Simulation summary

| Formula | Symmetry | Theory | Remark | Enthalpy of formation [eV/atom] | experiment |
|---|---|---|---|---|---|
| ScTiCo4 | F-43m, No. 216 | HSE | doubtful: it includes the strain energy of another functional's geometry | 0.28 | - |
| Ta2Sn2S7Se | P3m1, No. 156 | HSE06+D3(BJ) | - | -0.85 | - |
| Sc2O3 | C2/m | DFT-LDA | - | -3.89 | Sc2O3 (C-type (bcc), Ia-3): formation enthalpy = -1909 kJ/mol, or -3.957 eV/atom (298.15 K) |
| SnWS4 | Cm, No. 8 | r2SCAN+rVV10+SOC | - | -0.43 | - |
| ordered Mo3Sn0.5Ge0.5 | Pm-3, No. 200 | PET-OMAD-S (machine-learned potential) | - | -0.08 | - |
| NiAu2Zn | P4mm | DFT-LDA | doubtful: it includes the strain energy of another functional's geometry | -0.10 | - |
| Zn2Sn2AsSb3 | C2, No. 5 | SevenNet-l3i5 (machine-learned potential) | - | -0.10 | - |
| Ti4Al3 | P6/mmm, No. 191 | GGA-PBEsol | - | -0.36 | - |
| TiMoSi | P-62m | PET-OMat-S (machine-learned potential) | - | -0.60 | - |
| AuAsO4 | I-4, No. 82 | optB88-vdW | doubtful: it includes the strain energy of another functional's geometry | -0.54 | - |
| CaCuRuGe2 | I-4m2 | MACE-MPA-0 (machine-learned potential) | - | -0.39 | - |
| Ta5NbCN2 | P3m1, No. 156 | TM | doubtful: it includes the strain energy of another functional's geometry | -0.83 | - |